DFT results

| formula | space group | system | theory | remark | result |
|---|---|---|---|---|---|
| boron–bromine neutral-atom pair in isolation | - | lowest electronic state found, head-on collision, by centre-of-mass energy | scalar-relativistic ωB97M-V | not checked against measurements | r_min(E = 1 eV) 1.376 Å; r_min(E = 3 eV) 1.324 Å; r_min(E = 10 eV) 1.205 Å; r_min(E = 30 eV) 1.030 Å; r_min(E = 100 eV) 0.781 Å; r_min(E = 300 eV) 0.552 Å |
| fluorinated (111) surface of MgO bearing 13.1 bridging F per nm², following replacement of 2.2 O per nm² by 2 F apiece | - | 0.92 nm² cell | r²SCAN+rVV10 | a rebuilt layer, which a real surface needn't reach | mean Bader charge before the modification, lifted surface Mg bonded to 1 F of the added atoms 1.76 e; mean Bader charge of lifted surface Mg bonded to 1 F from the added atoms, after modification 1.79 e; mean length of the intact back bonds to F before the modification (lifted surface Mg bonded to 1 F of the added atoms) 1.964 Å; mean length of the intact back bonds to F after the modification (lifted surface Mg bonded to 1 F of the added atoms) 1.896 Å |
| the reaction cyclo[CH2CH2CH2CHCH]* → cyclo[CH2CH2CHCHCH]* + H* on Al/Ni-terminated NiAl(110) | - | - | rev-vdW-DF2 | not checked against measurements | reaction energy with each species adsorbed separately 0.42 eV |
| second intermediate in the aqueous cleavage of the Si-Si bond of SiH(OSiH3)(SiH3)-SiH3 (a cluster model of silicon's native oxide) by HF2⁻ | - | 3 further explicit waters, etchant at 1 mol/L, associative path; at this point: with the bond broken and a new group on the center | ωB97M-V/SMD//B3LYP-D4 | - | IAO partial charge of the central Si 1.27 e; IAO-derived partial atomic charge on the Si being displaced -0.27 e; Wiberg bond index (WBI) for the new Si-F bond 0.59 |
| the sublimation Ti2(C6H18N4Si)2(NMe2)4(s) → Ti2(C6H18N4Si)2(NMe2)4(g) (C6H18N4Si has SMILES CN(C)[Si]([N-2])(N(C)C)N(C)C) | - | molecular crystal, space group P-1, 1 formula unit per primitive cell | rev-vdW-DF2 | this method missed its lab check on differences between like compounds | zero-point energy change on sublimation -4.1 kJ/mol |
| electron-induced loss of a singly charged hydrogen cation from gas-phase PH₃ leaving neutral PH₂ and 2 free electrons | - | - | CCSD(T)//ωB97X-D3(BJ) | not checked against measurements | minimum energy thermochemically required for the reaction at 0 K 17.07 eV |
| rutile O₂Sn | P4₂/mnm, #136 | tin–oxygen divacancy (V_Sn–V_O), charge -1, spin 1/2, about C1 symmetry, nucleus: Sn with 6 O at 1.93 to 2.13 Å, 2.09 Å from the atom with the most spin | r²SCAN on HSE06 geometries | the isotropic part lacks core polarization | Fermi contact term of the ¹¹⁹Sn hyperfine interaction 179 MHz; anisotropic ¹¹⁹Sn hyperfine coupling constant b (A∥ = a + 2b) 6.21 MHz |
| initially clean Ir(111) after adsorption of 3.9 I atoms per nm² | - | removal of one surface atom as Ir(g), 0.76 nm² cell | RPBE//r²SCAN+rVV10 | not checked against measurements; an upper bound | ΔE_rem (minimum over sites found, any ligands supplied by the surface) 7.29 eV |
| AlH₃(N(CH₃)₃) adsorbate on the Al/Sc-terminated (111) surface of Al₃Sc | - | - | rev-vdW-DF2 | some starts fell apart, so it may be short-lived | minimum Al-Al bond length between adsorbate and surface 2.73 Å; smallest bond length between Al of the adsorbate and Sc of the surface 2.92 Å; smallest bond length between H of the adsorbate and Sc of the surface 2.02 Å; smallest bond length between H of the adsorbate and Al of the surface 1.79 Å; intra-adsorbate Al–N bond length 2.10 Å; intra-adsorbate C–N bond length 1.48 Å |
| clean α-Al₂O₃(0001) surface | - | Cl atom (bonded to Al of the surface) of reacted HCl (split into Cl (on Al) and H (on O)), coverage 0.73 per nm² | HSE06 ΔSCF on r²SCAN+rVV10 geometries | its lab check passed, but had no case like this; other products may be lower | EB(Cl 2p3/2) (adsorbate-free surface E_vac = 0, calibrated to one experimental line) 203.62 eV |
| Cd₇Sc | Cmcm, #63 | r2SCAN structure, axes a < c < b | DFT-HSE06 | - | resistivity–mean free path product for transport along a, constant-λ approximation 18.6 ×10⁻¹⁶ Ω m²; resistivity–mean free path product for transport along b, constant-λ approximation 16.7 ×10⁻¹⁶ Ω m²; ρλ along the c axis at constant λ 16.9 ×10⁻¹⁶ Ω m²; ρ0λ from the directionally averaged conductivity in the constant-mean-free-path approximation 17.4 ×10⁻¹⁶ Ω m² |
| amorphous In-Zn oxide (In:Zn = 2:1) | - | In atom (bonded to 6 O at 2.09 to 2.50 Å), defect-free, quenched sample 1 | HSE06 on r²SCAN geometries | such values missed their lab check, which had only other elements; a learned potential made the glass | ¹¹⁵In NQCC (C_Q) -275 MHz |